[r2SCAN meta-GGA] Ti5Mo2C7 [R-3m], Si_C (site 4 of 4), dopant: Si, 4.76%: mean density of states in a window of roughly ±0.4 eV centred on EF = 0.302 states/eV per atom
[rSCAN] B2 ScAl [Pm-3m]: mean density of states in a window of roughly ±0.4 eV centred on EF = 0.466 states/eV per atom
[optB88-vdW] GeSiCSn [Pmc21]: mean density of states in a window of roughly ±0.4 eV centred on EF = 0.062 states/eV per atom
[r2SCAN meta-GGA] Zr3CN [R3m], Ti_Zr (next to 3 N), substituted fraction x = 1/21: mean density of states in a window of roughly ±0.4 eV centred on EF = 0.445 states/eV per atom, spin polarization ratio near the Fermi energy = -15.63 %, total magnetization of the cell = 3.793 μB, largest on-site spin moment = 0.149 μB
[r2SCAN meta-GGA] CaFe2Si2 [I4/mmm]: mean density of states in a window of roughly ±0.4 eV centred on EF = 0.506 states/eV per atom, spin polarization ratio near the Fermi energy = 13.65 %, largest on-site spin moment = 2.260 μB
[HSE12s] ZrNiAuAl [P-6m2], Li_Ni, substituted fraction x = 1/8: mean density of states in a window of roughly ±0.4 eV centred on EF = 0.361 states/eV per atom
[r2SCAN meta-GGA] Hf2ZrVN4 [R3m], Sc_Hf (site 2 of 2), substituted fraction x = 1/8 (remark: doubtful: the cells may differ in a second way, such as a distortion that only some of them made, so their differences needn't come from the stated change): mean density of states in a window of roughly ±0.4 eV centred on EF = 0.376 states/eV per atom
[r2SCAN meta-GGA] MnPd5As [P4/mmm], Si substituting for As, 1 in 4: mean density of states in a window of roughly ±0.4 eV centred on EF = 0.327 states/eV per atom, spin polarization ratio near the Fermi energy = 21.44 %, total magnetization of the cell = 18.07 μB, largest on-site spin moment = 4.330 μB
[HSE06 hybrid DFT] YRhGa [Pnma], neutral Ga vacancy, 24-atom cell: mean density of states in a window of roughly ±0.4 eV centred on EF = 0.486 states/eV per atom
[rev-vdW-DF2] TaMoS3Se [P3m1], neutral Mo vacancy (next to 3 S and 3 Se), 36-atom cell: mean density of states in a window of roughly ±0.4 eV centred on EF = 0.522 states/eV per atom
[TASK] Nb5Se4 [I4/m], Re substituting for Nb (7-fold site), 1 in 15: mean density of states in a window of roughly ±0.4 eV centred on EF = 0.511 states/eV per atom
[mBEEF] Ti3Ta4NbC4 [P3m1], Sc_Ti (site 1 of 3), dopant: Sc, 16.7%: mean density of states in a window of roughly ±0.4 eV centred on EF = 0.638 states/eV per atom
[r2SCAN meta-GGA] ScNi4Au [F-43m]: mean density of states in a window of roughly ±0.4 eV centred on EF = 1.007 states/eV per atom
[HSE06 hybrid DFT] SrRhCoSi2 [I-4m2], neutral Rh-on-Co antisite, 25-atom cell: mean density of states in a window of roughly ±0.4 eV centred on EF = 0.237 states/eV per atom
[r2SCAN meta-GGA] Ba2MgAl3Ge4 [C222], Cd_Al (5-fold site), substituted fraction x = 1/9: mean density of states in a window of roughly ±0.4 eV centred on EF = 0.255 states/eV per atom
[r2SCAN meta-GGA] SrCa2Ga2 [P4/mbm], neutral V_Ga, 30-atom supercell: mean density of states in a window of roughly ±0.4 eV centred on EF = 0.744 states/eV per atom
[rVV10] BaMg6Zn4 [P-6m2]: mean density of states in a window of roughly ±0.4 eV centred on EF = 0.419 states/eV per atom
[DFT (PBEsol)] BaNi4Ga6 [P-6m2], neutral Ba-on-Ga antisite (11-fold site), 33-atom cell: mean density of states in a window of roughly ±0.4 eV centred on EF = 0.430 states/eV per atom
[HSE06 hybrid DFT] TiCo2Al5 [I4/mmm], neutral C_i, 32-atom supercell: mean density of states in a window of roughly ±0.4 eV centred on EF = 0.233 states/eV per atom
[MS1] Y3Co [Pnma]: mean density of states in a window of roughly ±0.4 eV centred on EF = 1.047 states/eV per atom
[HSE06 hybrid DFT] Zr2MoRh [P4/mmm], neutral V_Mo, 32-atom supercell: mean density of states in a window of roughly ±0.4 eV centred on EF = 0.705 states/eV per atom
[HSE06 hybrid DFT] HfNb3Mo2N6 [P3m1], O substituting for N (site 5 of 6), 16.7% O: mean density of states in a window of roughly ±0.4 eV centred on EF = 0.306 states/eV per atom
[LAK] SrSn4 [C2/c], Pb_Sn (11-fold site), substituted fraction x = 1/24: mean density of states in a window of roughly ±0.4 eV centred on EF = 0.436 states/eV per atom
[DFT (PBEsol)] MnCo2Bi3S6 [C2/m]: mean density of states in a window of roughly ±0.4 eV centred on EF = 0.532 states/eV per atom, spin polarization ratio near the Fermi energy = -40.48 %, Hill-averaged shear modulus GH = 17.04 GPa, E_VRH = 48.06 GPa, highest zone-center phonon frequency of the computed cell = 344.8 1/cm, largest on-site spin moment = 2.203 μB
[HSE06 hybrid DFT] BaPt2Cd4 [P42/mnm], Mg substituting for Cd, 1 in 16: mean density of states in a window of roughly ±0.4 eV centred on EF = 0.289 states/eV per atom
[MS2] AlB2-type TiB2 [P6/mmm], Pb substituting for Ti, 25% Pb: mean density of states in a window of roughly ±0.4 eV centred on EF = 0.265 states/eV per atom
[vdW-DF] La4Ni4Ge2AsP [Imm2]: mean density of states in a window of roughly ±0.4 eV centred on EF = 0.708 states/eV per atom
[r2SCAN meta-GGA] ZrS [P4/nmm], Lu_Zr, substituted fraction x = 1/16: mean density of states in a window of roughly ±0.4 eV centred on EF = 0.571 states/eV per atom
[DFT (PBEsol)] TiAgAl2 [I-4m2], neutral Al_Ag, 36-atom supercell: mean density of states in a window of roughly ±0.4 eV centred on EF = 0.769 states/eV per atom
[DFT (PBEsol)] α-Ta2C [P-3m1], Ga_Ta, dopant: Ga, 8.33%: mean density of states in a window of roughly ±0.4 eV centred on EF = 0.376 states/eV per atom
[DFT-LDA] NbMo3Se8 [P-6m2]: mean density of states in a window of roughly ±0.4 eV centred on EF = 0.234 states/eV per atom
[v2-sregTM] YAu2Al4Si [P4/nmm], neutral Au_Si, 32-atom supercell: mean density of states in a window of roughly ±0.4 eV centred on EF = 0.261 states/eV per atom